Calculated properties

4H-carborundum, rhodium-on-carbon substitution, 4H phase, carbon k position, q = +1, orientation-averaged, no scattering by free electrons or holes; r2SCAN + T-matrix and Boltzmann transport (remark: this method missed its lab check on dopants that give free carriers; the defect's scattering is probably a little low); lattice contribution to the thermal conductivity at 300 K with 1 × 10¹⁷ defects per cm³: 423 W/m-K; lattice component of the thermal conductivity at 300 K with 1 × 10¹⁸ defects per cm³: 394 W/m-K; lattice thermal conductivity at 300 K for a defect concentration of 1 × 10¹⁹ cm⁻³: 293 W/m-K; phonon thermal conductivity at 300 K and a defect density of 1 × 10²⁰ cm⁻³: 130 W/m-K
wurtzite AlN [P63mc], Br on N's site, charge +2, no free-carrier scattering, 1e20 defects/cm³, averaged over directions; HSE06 (partly with r2SCAN force constants) + T-matrix and Boltzmann transport (remark: the same calculation in r2SCAN missed its lab check on dopants that give free carriers); LTC at 300 K with the defect modelled solely by its mass difference ΔM: 159 W/m-K
m-zirconium(IV) oxide, zinc-on-zirconium substitution, defects of charge -2 at 1×10²⁰ cm⁻³, no scattering by free electrons or holes, mean over crystal directions; HSE06 (partly with r2SCAN force constants) + T-matrix and Boltzmann transport (remark: the same calculation in r2SCAN missed its lab check on dopants that give free carriers; the defect's scattering is probably a little low; the host's anharmonic force constants fit less well than usual); phonon thermal conductivity kph at 300 K for a Casimir length of 20 nm: 4.37 W/m-K; phonon thermal conductivity kph at 300 K for a Casimir length of 100 nm: 6.07 W/m-K; phonon thermal conductivity kph at 300 K for a Casimir length of 1000 nm: 7.97 W/m-K
InP (indium monophosphide), hydrogen interstitial, q = -1, n_def = 1 × 10²⁰ cm⁻³, no scattering by free carriers; HSE06 (partly with r2SCAN force constants) + T-matrix and Boltzmann transport (remark: the same calculation in r2SCAN missed its lab check on dopants that give free carriers; the defect's scattering is probably a little low; rough, as an atom is too loosely held to be harmonic; rough, as it relaxed to another structure than r2SCAN's; that move may be an artifact of one k-point); phonon thermal conductivity kph at 300 K for a Casimir length of 20 nm: 3.91 W/m-K; phonon thermal conductivity kph at 300 K for a Casimir length of 100 nm: 8.40 W/m-K; phonon thermal conductivity kph at 300 K for a Casimir length of 1000 nm: 14.7 W/m-K
zinc blende Ge0.5Si0.5, nitrogen-on-germanium substitution, ordered structure, neutral defect with 1 unpaired electron, N relaxed off-site; PBEsol (partly with r2SCAN force constants) + T-matrix and Boltzmann transport (remark: the same calculation in r2SCAN missed its lab check; leaves out scattering by the defect's spin or reorientation; from a small supercell, whose images affect the defect strongly; the real, disordered material conducts heat much less well); lattice contribution to the thermal conductivity at 300 K with 1 × 10¹⁷ defects per cm³: 108 W/m-K; lattice component of the thermal conductivity at 300 K with 1 × 10¹⁸ defects per cm³: 105 W/m-K; lattice thermal conductivity at 300 K for a defect concentration of 1 × 10¹⁹ cm⁻³: 82.9 W/m-K; phonon thermal conductivity at 300 K and a defect density of 1 × 10²⁰ cm⁻³: 38.7 W/m-K; κ_lat(300 K) at a defect concentration of 1×10²¹ cm⁻³: 13.5 W/m-K
cubic diamond (carbon), antimony substitutional, charge state +1, free-carrier scattering neglected; HSE06 (partly with r2SCAN force constants) + T-matrix and Boltzmann transport (remark: the same calculation in r2SCAN missed its lab check on dopants that give free carriers; from a small supercell, whose images affect the defect strongly); lattice contribution to the thermal conductivity at 300 K with 1 × 10¹⁷ defects per cm³: 2580 W/m-K; lattice component of the thermal conductivity at 300 K with 1 × 10¹⁸ defects per cm³: 2360 W/m-K; lattice thermal conductivity at 300 K for a defect concentration of 1 × 10¹⁹ cm⁻³: 1560 W/m-K; phonon thermal conductivity at 300 K and a defect density of 1 × 10²⁰ cm⁻³: 503 W/m-K
corundum (aluminum(III) oxide), beryllium-on-aluminum substitution, 1E20 defects/cm3 of charge -1, Be relaxes away from the ideal site, phonon scattering by carriers not included; PBEsol (partly with r2SCAN force constants) + T-matrix and Boltzmann transport (remark: the same calculation in r2SCAN missed its lab check on dopants that give free carriers; the defect's scattering is probably a little low); κL (⊥ c, 300 K): 31.9 W/m-K; κL ∥ c at 300 K: 31.1 W/m-K
GaAs (gallium monoarsenide), hydrogen interstitial, q = -1, n_def = 1 × 10²⁰ cm⁻³, no scattering by free carriers; r2SCAN + T-matrix and Boltzmann transport (remark: this method missed its lab check on dopants that give free carriers; the defect's scattering is probably a little low); lattice thermal conductivity at 300 K with defect scattering from force-constant changes only (defect mass neglected): 23.7 W/m-K
ZnO (zinc monoxide), iron-on-zinc substitution, q = +1, S = 5/2, without phonon–carrier scattering, n_def = 1×10²⁰ cm⁻³; PBEsol (partly with r2SCAN force constants) + T-matrix and Boltzmann transport (remark: the same calculation in r2SCAN missed its lab check on dopants that give free carriers; the defect's scattering is probably a little low; leaves out scattering by the defect's spin or reorientation); κL (⊥ c, 300 K): 41.9 W/m-K; κL ∥ c at 300 K: 45.4 W/m-K
AlSb [F-43m], Si on Al's site, charge +1, no free-carrier scattering, 1e20 defects/cm³; r2SCAN + T-matrix and Boltzmann transport (remark: this method missed its lab check on dopants that give free carriers; the defect's scattering is probably a little low); lattice thermal conductivity at 300 K with defect scattering from force-constant changes only: 48.0 W/m-K
InN (indium mononitride), germanium-on-indium substitution, defects of charge +1 at 1×10²⁰ cm⁻³, no scattering by free electrons or holes, mean over crystal directions; r2SCAN + T-matrix and Boltzmann transport (remark: this method missed its lab check on dopants that give free carriers); LTC at 300 K with the defect modelled solely by its mass difference ΔM: 89.7 W/m-K
MgO (magnesium monoxide), carbon-on-magnesium substitution, Q = -2 e, N_unpaired = 2, C shifted off the lattice site (quasi-interstitial with adjacent vacancy), free-carrier scattering omitted, N_defect = 1 x 10^20 cm^-3; HSE06 (partly with r2SCAN force constants) + T-matrix and Boltzmann transport (remark: the same calculation in r2SCAN missed its lab check on dopants that give free carriers; the defect's scattering is probably a little low; leaves out scattering by the defect's spin or reorientation); phonon thermal conductivity kph at 300 K for a Casimir length of 20 nm: 14.0 W/m-K; phonon thermal conductivity kph at 300 K for a Casimir length of 100 nm: 20.0 W/m-K; phonon thermal conductivity kph at 300 K for a Casimir length of 1000 nm: 25.7 W/m-K